Computed values

compound; space group; system; theory; remark; result
Co1 Nb1 Ru1; -; thin (11-20)-oriented layer, about 8 Å thick; rev-vdW-DF2; -; electronic density of states near the Fermi level (within about 0.2 eV) 0.799 states/eV per atom
Ru5Pt2; Immm; (010) surface, 5.7 Å film; HSE06; -; electronic density of states near the Fermi level (within about 0.2 eV) 0.833 states/eV per atom
Nb1 Pt2; No. 139; -; PBEsol; -; "electronic density of states near the Fermi level (within about 0.2 eV) 0.480 states/eV per atom; mean Fermi speed 4.661 10⁵ m/s; Voigt–Reuss–Hill shear modulus 70.15 GPa; isotropic Young's modulus in the Voigt–Reuss–Hill (VRH) scheme 193.2 GPa; elastic stiffness coefficient c11 303.3 GPa; elastic stiffness coefficient c12 283.3 GPa"
Cl1 H1 Y1 Zr1; No. 160; (11-20) surface plane, 3.5 Å film; PBEsol; -; electronic density of states near the Fermi level (within about 0.2 eV) 1.063 states/eV per atom
C1 W2; No. 162; -; BEEF-vdW; -; electronic density of states near the Fermi level (within about 0.2 eV) 0.580 states/eV per atom
Si2C; I41/amd; (110) surface, 8.0 Å film; BLYP; -; electronic density of states near the Fermi level (within about 0.2 eV) 0.178 states/eV per atom
Hf2 Te8 Ti1 Zr1; No. 12; free-standing 2D crystal, 2 layers; HSE06+D3(BJ); -; electronic density of states near the Fermi level (within about 0.2 eV) 0.162 states/eV per atom
WPt2Ni; I4/mmm; (100) surface, 3.8 Å film; r2SCAN; -; electronic density of states near the Fermi level (within about 0.2 eV) 1.212 states/eV per atom
Ag1 Co2 Ru1; No. 156; (11-20) surface plane, 5.3 Å film; PBEsol; -; "electronic density of states near the Fermi level (within about 0.2 eV) 1.199 states/eV per atom; spin polarisation in the vicinity of the Fermi level -32.57 %; maximum site-projected spin moment 1.894 μB"
Mn3 Si4; No. 139; -; HSE06; -; "electronic density of states near the Fermi level (within about 0.2 eV) 0.197 states/eV per atom; spin polarisation in the vicinity of the Fermi level -70.15 %; maximum site-projected spin moment 1.284 μB"
AsP; R-3m; -; LDA; -; electronic density of states near the Fermi level (within about 0.2 eV) 0.136 states/eV per atom
VSn2S4Se2; C2/m; sheet, 2 layers; rev-vdW-DF2; -; "electronic density of states near the Fermi level (within about 0.2 eV) 0.338 states/eV per atom; spin polarisation in the vicinity of the Fermi level 52.20 %; maximum site-projected spin moment 0.906 μB"
Sc2Sb; P4/nmm; (101) surface, 11.0 Å film; SOGGA; -; electronic density of states near the Fermi level (within about 0.2 eV) 1.449 states/eV per atom
Hf2 Rh3 Ti1; No. 123; -; PBEsol; -; "electronic density of states near the Fermi level (within about 0.2 eV) 0.980 states/eV per atom; Voigt–Reuss–Hill shear modulus 41.43 GPa; isotropic Young's modulus in the Voigt–Reuss–Hill (VRH) scheme 116.1 GPa; elastic stiffness coefficient c11 223.9 GPa; elastic stiffness coefficient c12 171.5 GPa; elastic stiffness coefficient c13 182.4 GPa"
V3Mn2Fe; P4/mmm; (101) surface, 10.8 Å film; r2SCAN; doubtful; "electronic density of states near the Fermi level (within about 0.2 eV) 0.563 states/eV per atom; spin polarisation in the vicinity of the Fermi level -9.90 %; maximum site-projected spin moment 3.911 μB"
Al5 Fe3; No. 123; (110) surface plane, 10.4 Å film; PBEsol; -; "electronic density of states near the Fermi level (within about 0.2 eV) 0.635 states/eV per atom; spin polarisation in the vicinity of the Fermi level -50.00 %; maximum site-projected spin moment 1.806 μB"
C4 Hf1 Mo1 Ti2; No. 12; -; HSE06; -; electronic density of states near the Fermi level (within about 0.2 eV) 0.263 states/eV per atom
LaRhNiSnSb; P4/nmm; (100) surface, 8.8 Å film; r2SCAN; doubtful; electronic density of states near the Fermi level (within about 0.2 eV) 0.508 states/eV per atom
Cu2 Mg4 Y1; No. 166; (10-11) surface plane, 12.2 Å film; PBEsol; doubtful; electronic density of states near the Fermi level (within about 0.2 eV) 0.423 states/eV per atom
HfGa2; Cmmm; -; TM; -; electronic density of states near the Fermi level (within about 0.2 eV) 0.310 states/eV per atom
Ag2 In1 Sr2; -; thin (101)-oriented layer, about 9 Å thick (on the ordered crystal's own axes), with Na for the outermost Sr; PBEsol; doubtful; electronic density of states near the Fermi level (within about 0.2 eV) 0.664 states/eV per atom
Ta2 W1; -; thin (110)-oriented layer, about 9 Å thick ({611} on the underlying cubic axes), with Nb for the outermost W; PBEsol; -; electronic density of states near the Fermi level (within about 0.2 eV) 1.006 states/eV per atom
Mo1 Re1 S3 Te1; No. 6; free-standing 2D crystal, 1 layer; HSE06+D3(BJ); -; electronic density of states near the Fermi level (within about 0.2 eV) 0.465 states/eV per atom
Cu1 Hf1 Pt2; No. 139; (100) surface plane, 4.0 Å film; r2SCAN+SOC; doubtful; electronic density of states near the Fermi level (within about 0.2 eV) 0.675 states/eV per atom
Pt3 Ti2; No. 63; (001) surface plane, 4.6 Å film; r2SCAN; -; electronic density of states near the Fermi level (within about 0.2 eV) 0.712 states/eV per atom
V2Au3; P4/nmm; (110) surface, 4.6 Å film; r2SCAN; "not the ground state; doubtful: the cells may be in different spin or electronic states, so their differences needn't come from the stated change"; "electronic density of states near the Fermi level (within about 0.2 eV) 0.640 states/eV per atom; spin polarisation in the vicinity of the Fermi level 7.23 %"
Ga3 Hf3 Ni1 Rh2; No. 189; -; HSE06; -; electronic density of states near the Fermi level (within about 0.2 eV) 0.378 states/eV per atom
C2 Ga1 Zn1 Zr4; No. 187; (11-20) surface plane, 6.6 Å film; r2SCAN+SOC; -; electronic density of states near the Fermi level (within about 0.2 eV) 0.682 states/eV per atom
Mo2 Ta3; No. 139; (110) surface plane, 4.5 Å film; HSE06; doubtful; electronic density of states near the Fermi level (within about 0.2 eV) 0.730 states/eV per atom
Sc1 Sn1 Zn1; No. 62; (001) surface plane, 12.3 Å film; PBEsol; -; electronic density of states near the Fermi level (within about 0.2 eV) 0.537 states/eV per atom
Mg1 P1 Pd3; No. 11; (010) surface plane, 3.9 Å film; HSE12s; -; electronic density of states near the Fermi level (within about 0.2 eV) 0.320 states/eV per atom
Pt1 Rh4 Ti5; No. 123; -; WC; -; electronic density of states near the Fermi level (within about 0.2 eV) 1.154 states/eV per atom